InRuZr(010) slab [Cmcm, #63], 11.8 Å thick by hybrid DFT (HSE06) -> density of states within about 0.2 eV of the Fermi level 0.682 states/eV per atom
Al4Fe5Si(101) slab [P4/mmm, #123], 11.0 Å thick by DFT (PBEsol) -> density of states within about 0.2 eV of the Fermi level 0.935 states/eV per atom, spin polarisation near the Fermi level -40.69 %, largest spin moment on one atom 2.741 μB
Zr3Hf2Se4Te6 [Cm, #8], isolated sheet, 1 layer thick by vdW-DF3-opt2 -> density of states within about 0.2 eV of the Fermi level 0.208 states/eV per atom
AgPt2(001) slab [P2_1/m, #11], 8.3 Å thick by DFT-LDA -> density of states within about 0.2 eV of the Fermi level 1.163 states/eV per atom
Y2CaTe3 [Immm, #71] by DFT (r2SCAN) -> density of states within about 0.2 eV of the Fermi level 0.446 states/eV per atom
RhY2Si2(100) slab [P4/mbm, #127], 13.0 Å thick by BLYP -> density of states within about 0.2 eV of the Fermi level 0.704 states/eV per atom
Cr2FeAl [F-43m], (110) surface, 4.0 Å film by DFT (r2SCAN) (remark: doubtful) -> density of states within about 0.2 eV of the Fermi level 0.671 states/eV per atom, spin polarisation near the Fermi level 1.03 %, largest spin moment on one atom 3.578 μB
Ru4VSc3(110) slab [P4/mmm, #123], 10.9 Å thick by DFT (r2SCAN) -> density of states within about 0.2 eV of the Fermi level 0.571 states/eV per atom
AgCa2, slab cut parallel to the (10-10) plane, roughly 7 Å in thickness, outermost Ca sites occupied by La by HSEsol -> density of states within about 0.2 eV of the Fermi level 0.955 states/eV per atom
InBa2(010) slab [Pnma, #62], 11.7 Å thick by DFT-LDA -> density of states within about 0.2 eV of the Fermi level 1.020 states/eV per atom
NiPdGeSi(010) slab [Pmc2_1, #26], 5.9 Å thick by DFT (PBEsol) -> density of states within about 0.2 eV of the Fermi level 0.491 states/eV per atom
Al2MnCr(110) slab [P4mm, #99], 4.1 Å thick by optB86b-vdW -> density of states within about 0.2 eV of the Fermi level 1.100 states/eV per atom, spin polarisation near the Fermi level 15.12 %, largest spin moment on one atom 0.282 μB
CrTa5(100) slab [C2/m, #12], 9.7 Å thick by mBEEF -> density of states within about 0.2 eV of the Fermi level 1.092 states/eV per atom
SrMg2InGe [I4mm], (100) surface, 6.8 Å film by DFT-LDA -> density of states within about 0.2 eV of the Fermi level 0.386 states/eV per atom
AgPdSr2, slab cut parallel to the (110) plane, ~13 Å thick by TM (remark: doubtful) -> density of states within about 0.2 eV of the Fermi level 0.547 states/eV per atom
GaInHf4N2(11-20) slab [P-6m2, #187], 6.4 Å thick by HISS -> density of states within about 0.2 eV of the Fermi level 0.324 states/eV per atom
CuAgYLa(110) slab [P4mm, #99], 7.5 Å thick by hybrid DFT (HSE06) -> density of states within about 0.2 eV of the Fermi level 0.668 states/eV per atom
Co2TiSi(110) slab [Fm-3m, #225], 6.0 Å thick by DFT (PBEsol) -> density of states within about 0.2 eV of the Fermi level 0.740 states/eV per atom, spin polarisation near the Fermi level -2.82 %, largest spin moment on one atom 0.213 μB
La2Cu2GeSn [P-6m2, #187] by r2SCAN+SOC (remark: doubtful) -> density of states within about 0.2 eV of the Fermi level 0.378 states/eV per atom
Pd2PtHf(100) slab [I4/mmm, #139], 4.0 Å thick by DFT (r2SCAN) -> density of states within about 0.2 eV of the Fermi level 0.387 states/eV per atom
PtCo2Si2, slab cut parallel to the (100) plane, around 13 Å in thickness, indices relative to the ordered structure's axes, outermost Co exchanged for Ru by OFR2 -> density of states within about 0.2 eV of the Fermi level 0.649 states/eV per atom
TiDyGe, slab cut parallel to the (001) plane, roughly 8 Å in thickness, outermost Dy sites occupied by Sc by PBEsol+SOC -> density of states within about 0.2 eV of the Fermi level 0.913 states/eV per atom, largest spin moment on one atom 0.104 μB, largest orbital moment on one atom, in size 0.002 μB
AlCu2Co2(101) slab [I4/mmm, #139], 8.2 Å thick by BEEF-vdW -> density of states within about 0.2 eV of the Fermi level 0.967 states/eV per atom, spin polarisation near the Fermi level -56.46 %, largest spin moment on one atom 1.523 μB
Hf4NiGe [I422], (100) surface, 12.9 Å film by r2SCAN-L -> density of states within about 0.2 eV of the Fermi level 1.073 states/eV per atom